Task: estimate the HSE06 result for Al on Zr's site in HfZrO4 (Pc) (polar orthorhombic phase, Hf and Zr in alternate (001) planes, charge +1, spin 1, about C1 symmetry, nucleus: O with 1 Al at 1.93 Å, 2 Hf at 2.13 to 2.42 Å and 1 Zr at 2.32 Å, 2.7 Å from the atom with the most spin) (remark: a lower, rearranged state exists).
Answer: ¹⁷O A_iso -2.28 MHz, anisotropic ¹⁷O hyperfine coupling constant b (A∥ = a + 2b) -3.39 MHz, Voronoi spin population of the atom 0.038 electrons, PAW-sphere s spin population of the atom 0.001 electrons and PAW-sphere p spin population of the atom 0.035 electrons

Q: What does harmonic transition-state theory on rev-vdW-DF2 give for the reaction CH3N(CH3)CH2C(CH3)(O)O* → CH3N(CH3)CH2C(CH3)O* + O* on Cu(111) (remark: this method missed its lab check on barriers; a lower minimum than the products' lies just after the saddle)?
A: The lg(k_rev/s⁻¹) at 300 °C, site-normalised, unit coverages is 12.3.